compound; case; method; remark; harmonic frequency ω [1/cm]; anharmonic vibrational frequency in the Morse approximation [1/cm]; harmonic frequency of the deuterated isotopologue (D replacing H) [1/cm]
low-cristobalite SiO₂(101) (single-silanol coverage: 4.9 nm⁻²); band of the O-H stretch of OH bonded to Hf and Si (one mode per cell) at the reacting site after the step O-HfCl3* + O → O-HfOCl2* + Cl (earlier: HfCl4 binds at O-H and loses Cl as HCl), 1.6 nm² cell; r2SCAN+rVV10; "such values missed their lab check in r2SCAN+rVV10; the product may have lower forms"; 3701; 3512; 2694